Zr₂SnPtS₈ (space group No. 12) by rev-vdW-DF2 (remark: doubtful: the cell and its end members may not have kept one structure) => mixing energy relative to ZrSnS₄ and ZrPtS₄ in the Imma structure -8.417 meV per atom